First-principles data

With GGA-PBE, we obtain for the Mn-Rh-Ag compound MnRhAg₂ (space group Fm3̄m) (pressure: 3 GPa) an average nearest-neighbor distance at the 8-coordinate Ag site of 2.744 Å.